DFT results

Task: estimate the r2SCAN+rVV10//rev-vdW-DF2 result for CH3N(CH)CH2* + O* -> CH3N(CH)CH* + OH* on Mo (110) (remark: the same calculation in rev-vdW-DF2 missed its lab check).
Answer: Ea relative to separately adsorbed reactants 1.46 eV

Task: estimate the r2SCAN+rVV10//rev-vdW-DF2 result for the reaction Ru(Cp)* + O* → Ru(cyclo[CCHCHCHCH])* + OH* on Ru(10-15) (remark: the same calculation in rev-vdW-DF2 missed its lab check; the barrier may be far too high, as the path may not begin at the reactant's lowest pose).
Answer: Ea relative to separately adsorbed reactants 1.58 eV